Formula	Symmetry	Theory	Remark	Formation energy [eV/atom]
Zn₄NiLu	P6̄m2	OFR2	-	-0.33
TaRhP	P-62m	DFT (PBEsol)	-	-0.88
HgSnSe	P3m1	PBEsol+D3(BJ)	doubtful: it includes the strain energy of another functional's geometry	-0.23
MgCdZn2S4	P-42m	r2SCAN+D3(BJ)	-	-1.14
AuSr₂As	R3̄m	hybrid DFT (HSE06)	-	-0.97
PdCoMn₄V₆	I4/mmm	rMS-RPBEl	doubtful: it includes the strain energy of another functional's geometry	-0.17
SrLa2ZrO6	R3	DFT (PBEsol)	-	-3.36
InTi₃B₄	Pmmm	DFT (PBEsol)	-	-0.82
SnScAgO₄	I4̄	DFT (PBEsol)	-	-1.74
Mo₂Nb₃HfN₆	P3m1	DFT (PBEsol)	-	-1.04
Ca₃BBiO₃	P6₃/mmc	SCAN+rVV10	-	-2.59
InIrLi₂	F4̄3m	rSCAN	-	-0.31
Mo3Rh2Pt	P3m1	vdW-DF-C09	doubtful: it includes the strain energy of another functional's geometry	-0.03
AgSbSn	Pmc2₁	hybrid DFT (HSE06)	doubtful: it includes the strain energy of another functional's geometry	0.10
InSBr	Pmn2₁	r2SCAN+D4	-	-0.95
MoTiGe₄	Cmmm	DFT (PBEsol)	-	-0.32
Rh₂YCa	P4/mmm	hybrid DFT (HSE06)	doubtful: it includes the strain energy of another functional's geometry	-0.76
InAgZr₂	Pmm2	DFT-LDA	-	-0.23
ZnRhMg	Amm2	PET-OMAD-S (machine-learned potential)	-	-0.40
SnInTlHgI₄	Cm	hybrid DFT (HSE06)	-	-0.56
RhIrZrMg	F4̄3m	hybrid DFT (HSE06)	-	-0.98
NiRuSi₂	P4mm	PET-OMat-S (machine-learned potential)	-	-0.48
WCdN₂	P6₃/mmc	DFT (PBEsol)	-	-0.19
ordered Ta₀.₅Nb₀.₅Co₃	Fm3̄m	hybrid DFT (HSE06)	-	0.26